Ba$_4$InSbO$_8$ (space group Cmmm), at 600 K by r2SCAN -> frequency at 50% cumulative lattice thermal conductivity for 100 nm grains 58 1/cm, frequency at 90% cumulative lattice thermal conductivity for 100 nm grains 346 1/cm
Ba3UVS6 (space group R-3c), at 600 K by r2SCAN+rVV10 -> frequency at 50% cumulative lattice thermal conductivity for 100 nm grains 43 1/cm, frequency at 90% cumulative lattice thermal conductivity for 100 nm grains 111 1/cm
BaSr$_2$As$_2$ (space group P-3m1), at 300 K by r2SCAN+rVV10 -> frequency at 50% cumulative lattice thermal conductivity for 100 nm grains 50 1/cm, frequency at 90% cumulative lattice thermal conductivity for 100 nm grains 136 1/cm
ZrTaVO$_6$ (space group P4$_2$nm), at 300 K by r2SCAN+U -> frequency at 50% cumulative lattice thermal conductivity for 100 nm grains 86 1/cm, frequency at 90% cumulative lattice thermal conductivity for 100 nm grains 254 1/cm
La$_3$Ga$_5$HfO$_{14}$ (space group P321), at 300 K by r2SCAN -> frequency at 50% cumulative lattice thermal conductivity for 100 nm grains 61 1/cm, frequency at 90% cumulative lattice thermal conductivity for 100 nm grains 283 1/cm
BaSeF (space group C2/m), at 300 K by r2SCAN+rVV10 -> frequency at 50% cumulative lattice thermal conductivity for 100 nm grains 59 1/cm, frequency at 90% cumulative lattice thermal conductivity for 100 nm grains 116 1/cm
Y$_3$RuO$_6$ (space group R-3), at 600 K by r2SCAN -> frequency at 50% cumulative lattice thermal conductivity for 100 nm grains 77 1/cm, frequency at 90% cumulative lattice thermal conductivity for 100 nm grains 203 1/cm
WMoTe$_2$S$_2$ (space group P-6m2), at 300 K by r2SCAN+rVV10 -> frequency at 50% cumulative lattice thermal conductivity for 100 nm grains 90 1/cm, frequency at 90% cumulative lattice thermal conductivity for 100 nm grains 134 1/cm